With DFT-r2SCAN, we obtain for LiV4Ru5 (P4/mmm) a R at λ = 450 nm of 64 %, a R at λ = 550 nm of 64 %, a R at λ = 633 nm of 63 % and a R at λ = 650 nm of 63 %.
Calculations on V2CrCo3 (Cmmm) with DFT-r2SCAN yield an electron occupation of the 3d subshell per vanadium atom of 4.0, a centre of gravity of the occupied V 3d states with respect to the Fermi energy of -2.35 eV, an electron occupation of the 3d subshell per chromium atom of 5.2, a centre of gravity of the occupied Cr 3d states with respect to the Fermi energy of -2.03 eV, an electron occupation of the 3d subshell per cobalt atom of 7.7 and a centre of gravity of the occupied Co 3d states with respect to the Fermi energy of -2.79 eV.